DFT results

F4̄3m CuBr(110) on an I4̄2d CuAlSe₂(110) substrate
functional: r2SCAN+rVV10 with HSE06 band edges
valence band discontinuity ΔE_v (positive if higher in the film): -0.0306 eV
conduction band discontinuity ΔE_c (positive if higher in the film): -0.153 eV

Pm-3m Mg3NF3(100) on P-3m1 CaMg2N2(0001)
functional: r2SCAN+rVV10 with HSE06 band edges
valence band discontinuity ΔE_v (positive if higher in the film): -1.67 eV
conduction band discontinuity ΔE_c (positive if higher in the film): 0.506 eV

Fm3̄m Na₂O(111) on a P3̄m1 MgBr₂(0001) substrate
functional: r2SCAN+rVV10 with HSE06 band edges
valence band discontinuity ΔE_v (positive if higher in the film): 4.00 eV
conduction band discontinuity ΔE_c (positive if higher in the film): 2.14 eV

Fm-3m CaF2(111) on P63mc ZnO(0001)B, fit 2
functional: r2SCAN+rVV10 with HSE06 band edges
valence band discontinuity ΔE_v (positive if higher in the film): -3.01 eV
conduction band discontinuity ΔE_c (positive if higher in the film): 3.96 eV

P4̄m2 Ga₂AsP(100) [zincblende (110)] on an I4/mmm Ca₄Sb₂O(001) substrate
functional: r2SCAN+rVV10 with HSE06 band edges
valence band discontinuity ΔE_v (positive if higher in the film): -0.350 eV
conduction band discontinuity ΔE_c (positive if higher in the film): 0.0453 eV

Fm3̄m NaI(110) on a F4̄3m GaAs(110) substrate
functional: r2SCAN+rVV10 with HSE06 band edges
valence band discontinuity ΔE_v (positive if higher in the film): -1.43 eV
conduction band discontinuity ΔE_c (positive if higher in the film): 1.73 eV

Fm3̄m CaF₂(110) on a Pnma Bi₂S₃(100) substrate
functional: r2SCAN+rVV10 with HSE06 band edges
valence band discontinuity ΔE_v (positive if higher in the film): -3.56 eV
conduction band discontinuity ΔE_c (positive if higher in the film): 4.31 eV

F4̄3m AlSb(110) on a P4₂/mnm SnO₂(110) substrate
functional: r2SCAN+rVV10 with HSE06 band edges
valence band discontinuity ΔE_v (positive if higher in the film): 2.42 eV
conduction band discontinuity ΔE_c (positive if higher in the film): 1.12 eV

P4₁2₁2 SiO₂(001) on a C2/c SrGeO₃(101̄) substrate
functional: r2SCAN+rVV10 with HSE06 band edges
valence band discontinuity ΔE_v (positive if higher in the film): -1.20 eV
conduction band discontinuity ΔE_c (positive if higher in the film): 1.09 eV

F4̄3m ZnTe(110) on a R3̄m RbTmO₂(101̄4) substrate
functional: r2SCAN+rVV10 with HSE06 band edges
remark: 4f levels left out
valence band discontinuity ΔE_v (positive if higher in the film): 1.23 eV
conduction band discontinuity ΔE_c (positive if higher in the film): -1.86 eV

I-42d MgGeP2(110) on P-4m2 CdZnTe2(100) [zincblende (110)]
functional: r2SCAN+rVV10 with HSE06 band edges
valence band discontinuity ΔE_v (positive if higher in the film): -0.272 eV
conduction band discontinuity ΔE_c (positive if higher in the film): 0.284 eV

P3̄m1 HfS₂(0001) on a C2/m AlNbO₄(201̄) substrate, lattice match 3
functional: r2SCAN+rVV10 with HSE06 band edges
valence band discontinuity ΔE_v (positive if higher in the film): -0.0398 eV
conduction band discontinuity ΔE_c (positive if higher in the film): -3.31 eV

P4₂/nmc ZrO₂(001) on a Fm3̄m LiCl(100) substrate
functional: r2SCAN+rVV10 with HSE06 band edges
valence band discontinuity ΔE_v (positive if higher in the film): -0.258 eV
conduction band discontinuity ΔE_c (positive if higher in the film): -2.46 eV

P-3m1 MgBr2(0001) on I4/m Ga2Te5(121), fit 2
functional: r2SCAN+rVV10 with HSE06 band edges
valence band discontinuity ΔE_v (positive if higher in the film): -2.23 eV
conduction band discontinuity ΔE_c (positive if higher in the film): 1.73 eV

F4̄3m CdSe(110) on a F4̄3m ZnS(110) substrate
functional: r2SCAN+rVV10 with HSE06 band edges
valence band discontinuity ΔE_v (positive if higher in the film): 0.556 eV
conduction band discontinuity ΔE_c (positive if higher in the film): -1.46 eV

F-43m InP(110) on F-43m CdS(110)
functional: r2SCAN+rVV10 with HSE06 band edges
valence band discontinuity ΔE_v (positive if higher in the film): 0.884 eV
conduction band discontinuity ΔE_c (positive if higher in the film): 0.156 eV
experiment: the interface of CdS with InP: conduction band offset 0.56 eV (InP's edge is the higher); the interface of InP with CdS: valence band offset 0.77 eV (InP's edge is the higher, (110) face, crystalline CdS on InP(110), photoemission)